Computed values

formula  symmetry  case  theory  remark  result
Mg6TlIn3Ga6  C2  -  r²SCAN  doubtful: it includes the strain energy of another functional's geometry  energy of mixing from Mg3In2Ga3 and Mg3Tl2Ga3 in the Immm structure 2.835 meV/atom
ordered Sn0.5Ge0.5Se2  -  point defect Bi_{Sn} in a sheet, site fraction 1/4  LDA  -  work function 6.1 eV